Simulation summary

At the r²SCAN+rVV10 level, K2YbCdAs2 (P-4m2) shows an energy above hull of 0.0 meV/atom, a cohesive energy of 2.78 eV/atom, a density of 4.94 g/cm³ and a formation energy with spin-orbit coupling of -0.854 eV/atom.